Computed values

With r²SCAN, we obtain for a Zn atom (bonded to 4 O; 3.31 Å from the defect) at interstitial H (charge +1; as a hydroxyl; nearest metals Ga at 2.4 Å, In at 2.6 Å, Zn at 2.8 Å, Ga at 3.2 Å and Zn at 3.3 Å) in reduced-density amorphous InGaZnO4 (ρ = 4.75 g cm⁻³) (remark: not checked against measurements; a learned potential made the glass; without the cell's charged background, about 0.2 eV higher per unit of positive charge; with the core hole its sign may differ) an initial-state zinc 1s core-electron binding energy minus its mean value in the film without defects of 0.35 eV and a Zn 1s binding energy shift in the initial-state approximation, relative to the same atom without the defect of 0.16 eV.
Calculations on an In atom (neighbours O at 2.04, 2.21, 2.23, 2.30 and 2.35 Å; H at 1.93 Å; nearest metal Ga at 3.00 Å; 1.93 Å from the defect) at an O vacancy holding one H (charge 0; as H on metal; the missing O was bonded to 3 In and 1 Ga; nearest metals Ga at 1.8 Å, In at 2.4 Å, In at 2.5 Å, In at 2.6 Å and Ga at 3.4 Å) in amorphous In-Ga-Zn oxide (In:Ga:Zn = 2:1:2) with r²SCAN (remark: not checked against measurements; a learned potential made the glass; it may ionize in a larger cell; this method's Ga and In couplings were 30 to 70% too small in two measured radicals; the isotropic part lacks core polarization; this form is never the stable one in HSE06) yield an isotropic hyperfine constant A_iso of ¹¹⁵In of 96.0 MHz, a smallest-magnitude eigenvalue of the In-115 hyperfine matrix of 88.0 MHz, a ¹¹⁵In A-tensor principal value (middle by absolute value) of 89.0 MHz and a principal value of A(¹¹⁵In) with the largest magnitude of 112 MHz.
Calculations on an O atom (bonded to 3 In and 1 Zn; 3.83 Å from the defect) (the higher in coupling of 2 such) at an O vacancy (charge +2; the missing O was bonded to 4 In; nearest metals In at 1.8 Å, In at 2.3 Å, In at 2.7 Å, In at 2.7 Å and In at 3.4 Å) in amorphous ternary oxide containing indium and zinc in a mole ratio of 1 to 1 with LAK on r²SCAN geometries (remark: such values missed their lab check; a learned potential made the glass; the structure isn't a minimum in HSE06; includes a lasting rearrangement of the glass; the sign means little, as η is near 1) yield a ¹⁷O quadrupolar coupling constant C_Q of -1.95 MHz.
Calculations on the C2H5 + O → CH3CH + OH reaction with all species adsorbed on W(110) with harmonic transition-state theory on RPBE//rev-vdW-DF2 yield a log₁₀(k_1/s⁻¹), forward step, per site with θ = 1 for each adsorbed reactant, T = 200 °C of -1.0, a log₁₀(k_1/s⁻¹), forward step, per site with θ = 1 for each adsorbed reactant, T = 300 °C of 1.5, a log₁₀(k_1/s⁻¹), forward step, per site with θ = 1 for each adsorbed reactant, T = 400 °C of 3.2 and a base-10 logarithm of the per-site reverse rate constant in s⁻¹ at 300 °C and unit coverages of 8.7.
Calculations on the TS of the oxidative addition Pt(CH3)2(CO)2(g) + SiH4(g) → PtH(SiH3)(CH3)2(CO)2(g) (S = 0 pathway) with ωB97X-D3(BJ) yield a magnitude of the imaginary wavenumber of 235 cm⁻¹ and a Hirshfeld fragment charge (first reactant) of 0.08 e.
Calculations on the gas-phase ion-pair formation e⁻ + TiF4(SMe2) → TiF4⁻ + Me2S⁺ + e⁻ with PBE0-D3(BJ)//ωB97X-D3(BJ) (remark: not checked against measurements) yield a 0 K thermochemical threshold energy of 7.41 eV.
Calculations on a Si atom (in SiH; bonded to H, and to 3 Mo of the surface) of reacted SiH2Cl2 (split into SiH2 (on Mo) and 2 × Cl (on Mo)) on adsorbate-free Mo(110) (coverage 0.89 × 10¹⁴ cm⁻²) with RPBE ΔSCF on r²SCAN+rVV10 geometries (remark: not checked against measurements; other products may be lower) yield a vacuum-referenced Si 2p3/2 binding-energy shift (work function of the adsorbate-free surface added) vs. gas-phase SiH2Cl2 (Si bonded to 2 H and 2 Cl) of -5.16 eV.
Calculations on the etch step (*O)SiF3 + H2S(g) → *OH + SiF3(SH)(g) (H2S breaking the last Si-O back bond; once the site has reacted with 2 HF) on hydroxylated (101) face of α-cristobalite (SiO2) bearing 4.9 Q³ silanols per nm² (lateral cell size: 1.63 nm²) with HSE06-D3(BJ)//r²SCAN+rVV10 yield a slab LUMO energy vs. vacuum after reaction, with any gas-phase product removed of -1.31 eV.